DFT results

formula & space group & functional & harmonic mean of the directional hole effective masses [m_0] \\
\hline
Pb5S2SeTe2 & R-3m, no. 166 & DFT-PBEsol & 0.111 \\